First-principles data

r²SCAN+rVV10 gives C7H12AgNO3S in C2, no. 5 a minimum nitrogen–hydrogen bond distance d_min of 1.02 angstrom, a minimum carbon–hydrogen bond distance d_min of 1.09 angstrom, a minimum carbon–oxygen bond distance d_min of 1.24 angstrom, a minimum carbon–sulfur bond distance d_min of 1.80 angstrom and a minimum silver–oxygen bond distance d_min of 2.24 angstrom.
r2SCAN gives HfZr2Rh5 in Pbam, no. 55 a minimum hafnium–rhodium bond distance d_min of 2.64 angstrom and a minimum zirconium–rhodium bond distance d_min of 2.69 angstrom.
r2SCAN gives CaNiGe in P2_1/c, no. 14 a minimum nickel–germanium bond distance d_min of 2.28 angstrom and a minimum calcium–nickel bond distance d_min of 2.82 angstrom.
r2SCAN gives PdPt3Ga4 in R3 a minimum platinum–gallium bond distance d_min of 2.57 angstrom and a minimum palladium–gallium bond distance d_min of 2.58 angstrom.
r²SCAN+rVV10 gives VTeS2 in P2/m, no. 10 a minimum vanadium–sulfur bond distance d_min of 2.34 angstrom and a first-neighbor distance r(Te–Te) of 2.81 angstrom.
r²SCAN+rVV10 gives Tl2BaPaSe4 in P2/m, no. 10 a minimum protactinium–selenium bond distance d_min of 2.81 angstrom, a minimum barium–selenium bond distance d_min of 3.19 angstrom and a minimum thallium–selenium bond distance d_min of 3.22 angstrom.
r²SCAN+U predicts that YVO3 in Imma has a minimum vanadium–oxygen bond distance d_min of 1.97 angstrom and a minimum yttrium–oxygen bond distance d_min of 2.19 angstrom.
r2SCAN gives ZnNb2Se4 in C2/m, no. 12 a minimum zinc–selenium bond distance d_min of 2.56 angstrom and a minimum niobium–selenium bond distance d_min of 2.58 angstrom.
r2SCAN gives Li6Au5Zn in C2/m, no. 12 a minimum lithium–gold bond distance d_min of 2.66 angstrom and a minimum lithium–zinc bond distance d_min of 2.73 angstrom.
r2SCAN predicts that Ni2PtSb6 in P-31m, no. 162 has a minimum nickel–antimony bond distance d_min of 2.53 angstrom and a minimum platinum–antimony bond distance d_min of 2.70 angstrom.
r2SCAN gives TiNb11 in Cmmm a first-neighbor distance r(Nb–Nb) of 2.83 angstrom and a minimum titanium–niobium bond distance d_min of 2.87 angstrom.
r2SCAN gives Co14NiPt in Amm2, no. 38 a first-neighbor distance r(Co–Co) of 2.44 angstrom and a minimum nickel–platinum bond distance d_min of 2.49 angstrom.
r²SCAN+rVV10 gives Co2SnTa4Se12 in C2/m, no. 12 a minimum cobalt–selenium bond distance d_min of 2.36 angstrom, a minimum tantalum–selenium bond distance d_min of 2.50 angstrom and a minimum tin–selenium bond distance d_min of 2.80 angstrom.
r2SCAN gives Nb4Ru5Al in P4/mmm a minimum ruthenium–aluminum bond distance d_min of 2.65 angstrom and a minimum niobium–ruthenium bond distance d_min of 2.68 angstrom.
r²SCAN+U gives BaMn(BO3)2 in R-3 a minimum boron–oxygen bond distance d_min of 1.38 angstrom, a minimum manganese–oxygen bond distance d_min of 1.90 angstrom and a minimum barium–oxygen bond distance d_min of 2.70 angstrom.
r²SCAN+rVV10 predicts that C12H10Cl2N2S2 in Cc, no. 9 has a minimum hydrogen–nitrogen bond distance d_min of 1.01 angstrom, a minimum carbon–hydrogen bond distance d_min of 1.08 angstrom, a minimum carbon–nitrogen bond distance d_min of 1.35 angstrom, a first-neighbor distance r(C–C) of 1.38 angstrom, a minimum carbon–chlorine bond distance d_min of 1.73 angstrom and a minimum carbon–sulfur bond distance d_min of 1.75 angstrom.
r2SCAN gives Sr3Au4Al7 in C2/m, no. 12 a minimum gold–aluminum bond distance d_min of 2.62 angstrom and a minimum strontium–gold bond distance d_min of 3.18 angstrom.
r²SCAN+U gives Ba2MnPuO6 in Fm-3m, no. 225 a minimum manganese–oxygen bond distance d_min of 2.09 angstrom, a minimum plutonium–oxygen bond distance d_min of 2.10 angstrom and a minimum barium–oxygen bond distance d_min of 2.96 angstrom.
r2SCAN predicts that TlAsTeO6 in P312, no. 149 has a minimum arsenic–oxygen bond distance d_min of 1.85 angstrom, a minimum tellurium–oxygen bond distance d_min of 1.94 angstrom and a minimum thallium–oxygen bond distance d_min of 2.86 angstrom.
r2SCAN predicts that CaPd3Te in P2_1/m, no. 11 has a minimum palladium–tellurium bond distance d_min of 2.61 angstrom and a minimum calcium–palladium bond distance d_min of 2.86 angstrom.
r2SCAN gives Y2Pd3AgSn4 in P-4m2, no. 115 a minimum palladium–tin bond distance d_min of 2.57 angstrom, a minimum silver–tin bond distance d_min of 2.70 angstrom and a minimum yttrium–tin bond distance d_min of 3.32 angstrom.
r2SCAN predicts that Nb5Rh6Sn in Cmmm has a minimum niobium–rhodium bond distance d_min of 2.76 angstrom and a minimum rhodium–tin bond distance d_min of 2.78 angstrom.
r2SCAN gives AcSi3N5 in P212121 a minimum silicon–nitrogen bond distance d_min of 1.68 angstrom and a minimum actinium–nitrogen bond distance d_min of 2.51 angstrom.
r2SCAN predicts that Y2NiPt3Al4 in P-4m2, no. 115 has a minimum nickel–aluminum bond distance d_min of 2.44 angstrom, a minimum platinum–aluminum bond distance d_min of 2.44 angstrom and a minimum yttrium–platinum bond distance d_min of 3.16 angstrom.
r²SCAN+rVV10 gives K2ZrS3 in Cmcm, no. 63 a minimum zirconium–sulfur bond distance d_min of 2.33 angstrom and a minimum potassium–sulfur bond distance d_min of 3.15 angstrom.
r2SCAN predicts that Na3Tm2ScS6 in C2/m has a minimum scandium–sulfur bond distance d_min of 2.62 angstrom, a minimum thulium–sulfur bond distance d_min of 2.69 angstrom and a minimum sodium–sulfur bond distance d_min of 2.86 angstrom.
r2SCAN predicts that PuNi3-type GdFe3 has a first-neighbor distance r(Fe–Fe) of 2.46 angstrom and a minimum gadolinium–iron bond distance d_min of 3.01 angstrom.
r²SCAN+rVV10 predicts that C7H7IN2O3 in P-1, no. 2 has a minimum carbon–iodine bond distance d_min of 2.10 angstrom.
r²SCAN+rVV10 gives C10H7CuN7O in P-1 a minimum oxygen–hydrogen bond distance d_min of 1.01 angstrom, a minimum carbon–hydrogen bond distance d_min of 1.08 angstrom, a minimum carbon–nitrogen bond distance d_min of 1.17 angstrom and a minimum copper–nitrogen bond distance d_min of 1.94 angstrom.
r2SCAN gives LaCo4Al in Cmmm, no. 65 a first-neighbor distance r(Co–Co) of 2.42 angstrom, a minimum cobalt–aluminum bond distance d_min of 2.63 angstrom and a minimum lanthanum–cobalt bond distance d_min of 2.83 angstrom.
r²SCAN+rVV10 gives Cu2MgI4 in P-42m, no. 111 a minimum copper–iodine bond distance d_min of 2.61 angstrom and a minimum magnesium–iodine bond distance d_min of 2.73 angstrom.
r²SCAN+rVV10 predicts that Rb3KNp2Se6 in C2/m has a minimum neptunium–selenium bond distance d_min of 2.68 angstrom, a minimum potassium–selenium bond distance d_min of 3.20 angstrom and a minimum rubidium–selenium bond distance d_min of 3.29 angstrom.